DFT results

1. SnS2, sheet, two layers, parallel, S over Sn: r2SCAN+D3(BJ) electron affinity 5.31 eV
2. Fe2MnCoB4 (space group Pm, No. 6), (2,2) superlattice: PBE volume 8.0 Å³ per atom
3. TaNbN2 (space group P-6m2): rSCAN energy of formation -1.39 eV per atom
4. As2SSeI2 (space group Pmn2_1, No. 31): optB88-vdW mean electron mass 0.22 electron masses
5. indium monotelluride, isolated sheet: r2SCAN+D3(BJ) ionization potential 5.73 eV
6. A15 triniobium tin: PBE calculated band gap 0.00 eV [experiment: band gap = 0 eV (A15, a metal, no gap)]
7. Zr2TaTiSi4 (space group Pm, No. 6), (1,1) superlattice: AM05 density of states within about 0.4 eV of the Fermi level 0.409 states/eV per atom
8. YBiSc2O6 (space group P-6m2, No. 187), (2,2) superlattice: MACE-MPA-0 (machine-learned potential) volume 14.4 Å³ per atom